Formula & Case & Method & Remark & Initial-state O 1s binding-energy shift (relative to its element's mean in the defect-free film) [eV] & Initial-state O 1s binding-energy shift (relative to the same atom without the defect) [eV] \\
\hline
amorphous InGaZnO4 of low density (5.24 g/cm³) & O atom (bonded to 1 In, 1 Ga and 1 Zn; 2.89 Å from the defect) at interstitial H (charge -1; as H on metal; nearest metals In at 1.9 Å, In at 2.1 Å, Ga at 3.1 Å, Ga at 3.1 Å and Zn at 3.4 Å) & r²SCAN & not checked against measurements; a learned potential made the glass; usually not the lowest form at this charge; without the cell's charged background, about 0.2 eV higher per unit of positive charge; with the core hole its sign may differ & -0.16 & -0.18 \\